DFT results

orthorhombic GeTe2 [Fdd2] by r2SCAN meta-GGA (remark: without LO-TO splitting) => top optical phonon 259 cm⁻¹